Computed values

r2SCAN on r2SCAN+rVV10 geometries predicts that a nonpolar o-phase (Pbcn) HfO₂ (100) film with 4 layers of metal ions and vacuum on both sides (Miller indices referred to a 4.9 × 5.7 × 5.2 Å cell, clean surface) (remark: not checked against measurements; it may have no barrier to the lower form; only metastable) has a surface energy per unit area (mean of both faces) of 2.11 J m⁻², an energy with respect to the bulk monoclinic (P21/c) phase of 1072.2 meV per cation and a size of the vacuum-level shift from one face to the other of 0.00 eV.

RPBE on rescaled PBEsol geometries predicts that a (553)-oriented surface of titanium nitride (space group #225) (stepped surface vicinal to Ti-ended (111), unreconstructed, first excited edge termination in PBEsol at mid-range μ, 2-fold coordinated Ti as least-coordinated atom, 0.33 fewer N atoms per period than bulk and terraces) (remark: not checked against measurements) has a surface energy per unit area (chemical potentials midway between the pure elements' limits) of 3.37 J m⁻².

DFT (PBEsol) predicts that a (553)-oriented surface of cobalt (space group #225) (vicinal to (111), no surface reconstruction) (remark: not checked against measurements) has a surface energy per unit area of 2.73 J m⁻². When Co (Fm-3m) is measured, the mean surface energy is 2.282 J/m² (high temperature, near melting point).

LDA on r2SCAN+rVV10 geometries predicts that an m-ZrO₂ (101) slab in vacuum (P21/c, 8 cation layers) (3 H₂O adsorbed on each surface per 42 Å² cell) (remark: the same calculation in r2SCAN+rVV10 missed its lab check) has a surface energy per unit area (mean of both faces, relative to the crystal and free H2O at 0 K) of -0.21 J m⁻² and an E_ads per H₂O on the clean slab (negative if exothermic) of -1.789 eV.

HSE06 on r2SCAN+rVV10 geometries predicts that a nonpolar o-phase (Pbcn) Hf₀.₅Zr₀.₅O₂ (100) film with 6 layers of metal ions and vacuum on both sides (planes indexed in a 4.9 × 5.7 × 5.2 Å lattice, alternating hafnium and zirconium planes, NH replacing oxygen at 1 site(s) per 30 Å² on each face) (remark: not checked against measurements; it may have no barrier to the lower form; only metastable) has a surface energy per unit area (mean of both faces, relative to the crystal and free NH3 and H2O at 0 K) of 2.49 J m⁻² and a ΔE vs. bulk m-phase (P21/c) and free NH₃ and H₂O at 0 K of 852.5 meV per cation.

r2SCAN on r2SCAN+rVV10 geometries gives a (001) slab in vacuum with 10 cation layers cleaved from bulk α-PbO₂-type SnO₂ (space group Pbcn) (Miller indices referred to a 4.7 × 5.7 × 5.2 Å cell, clean surface) (remark: not checked against measurements) a surface energy per unit area (mean of both faces) of 1.66 J m⁻², an energy relative to bulk rutile (P42/mnm) of 330.9 meV per cation, a ΔE_bulk of the parent crystal vs. rutile (P42/mnm) of 50.4 meV per cation and a size of the vacuum-level shift from one face to the other of 0.00 eV.

r2SCAN on r2SCAN+rVV10 geometries gives zb-GaN (F-43m) (110) free-standing film of 10 cation layers (orientation referred to a 4.5 Å × 4.5 Å × 4.5 Å cell, 2×2 periodic cell, after adsorption of 3 H₂O per 57 Å² on each face) (remark: the same calculation in r2SCAN+rVV10 missed its lab check) a surface energy per unit area (mean of both faces, relative to the crystal and free H2O at 0 K) of -0.04 J m⁻² and an E_ads per H₂O on the clean slab (negative if exothermic) of -2.465 eV.

r2SCAN on r2SCAN+rVV10 geometries predicts that an unsupported 6-cation-layer slab model of the rutile (P42/mnm) GeO₂ (110) surface (2x1 slab supercell without adsorbates) (remark: not checked against measurements) has a surface energy per unit area (mean of both faces) of 1.19 J m⁻², an energy relative to bulk rutile (P42/mnm) of 221.0 meV per cation and a size of the vacuum-level shift from one face to the other of 0.00 eV.